Y-Ir-Pd compound Y4Ir2Pd in R-3m, no. 166, (10-11) surface plane, 8.2 Å thin film / rVV10 (remark: doubtful: it includes the strain energy of another functional's geometry) / surface energy 1.46 J/m²
Fe-Pt-Ni compound Fe2Pt5Ni3 in P4/mmm, no. 123, (101) surface plane, 10.6 Å thin film / EAM (force field) / surface energy 2.65 J/m²
Y-Ti-Co compound YTi2Co2 in I4/mmm, no. 139, (100) surface plane, 12.3 Å thin film / DFT (r2SCAN) / surface energy 1.95 J/m²
ScCoP (scandium cobalt phosphide) in Pnma, no. 62, (010) surface plane, 7.4 Å thin film / DFT-PBEsol / surface energy 2.30 J/m²
Ta4CoP (tantalum cobalt phosphide) in P4/mcc, no. 124, (101) surface plane, 3.8 Å thin film / BEEF-vdW (remark: doubtful: it includes the strain energy of another functional's geometry) / surface energy 2.50 J/m²
Rb3NiO2 in P42/mnm, (100) surface, 6.2 Å film / DFT (r2SCAN) / surface energy 0.46 J/m²
MgScZr in P4/nmm, (100) surface, 8.0 Å film / PET-OMat-S (machine-learned potential) / surface energy 1.20 J/m²
InGa4Sb5 (indium gallium antimonide) in Imm2, no. 44, (100) surface plane, 8.8 Å thin film / DFT-PBEsol / surface energy 0.53 J/m²
rutile IrO2 (100), 6.7 Å thin film / PET-OMat-S (machine-learned potential) / surface energy 1.79 J/m²
NbNi3 in R-3m, (0001) surface, 19.2 Å film / DFT-PBEsol / surface energy 2.36 J/m²
BLaNRh (001) in P4/nmm, no. 129, 7.5 Å thin film / r2SCAN+SOC (remark: doubtful: it includes the strain energy of another functional's geometry) / surface energy 1.05 J/m²
Sc6Zn5Si in Cmmm, (010) surface, 7.0 Å film / PET-OMAD-S (machine-learned potential) / surface energy 1.38 J/m²
CdZn2Se3 (cadmium zinc selenide) in Cc, no. 9, (010) surface plane, 18.4 Å thin film / hybrid DFT (HSE06) / surface energy 0.34 J/m²
W-Mo-Cr compound W2Mo8Cr in C2/m, no. 12, (100) surface plane, 7.6 Å thin film / hybrid DFT (HSE06) (remark: doubtful: it includes the strain energy of another functional's geometry) / surface energy 3.95 J/m²
Nb-V-Ga compound Nb4VGa3 in I4/mcm, no. 140, (101) surface plane, 8.9 Å thin film / BEEF-vdW (remark: doubtful: it includes the strain energy of another functional's geometry) / surface energy 2.21 J/m²
Ba2SeTe (010) in Pmmn, no. 59, 10.2 Å thin film / DFT (r2SCAN) / surface energy 0.30 J/m²
Au-Cu compound Au2Cu in Pnma, no. 62, (010) surface plane, 8.0 Å thin film / optPBE-vdW (remark: doubtful: it includes the strain energy of another functional's geometry) / surface energy 1.08 J/m²
K2CdSnS4 (potassium cadmium tin sulfide) in C2, no. 5, (100) surface plane, 7.1 Å thin film / DFT (r2SCAN) / surface energy 0.26 J/m²
Y-Ni-Zn compound YNiZn3 in P21/m, no. 11, (010) surface plane, 8.0 Å thin film / SevenNet-l3i5 (machine-learned potential) / surface energy 0.92 J/m²
CdGeN2 in Pna21, (010) surface, 13.7 Å film / r2SCAN+SOC (remark: doubtful: it includes the strain energy of another functional's geometry) / surface energy 1.62 J/m²
Fe-Pt compound Fe3Pt in I4/mmm, no. 139, (100) surface plane, 3.7 Å thin film / MEAM (force field) / surface energy 2.60 J/m²
ZrIrAs in Imm2, (100) surface, 8.3 Å film / SevenNet-l3i5 (machine-learned potential) / surface energy 1.40 J/m²
WPt3 in P63/mmc, (0001) surface, 9.2 Å film / EAM (force field) / surface energy 1.98 J/m²
Ag2GeSSe2 (100) in Cmc21, no. 36, 12.1 Å thin film / PET-OMat-S (machine-learned potential) / surface energy 0.07 J/m²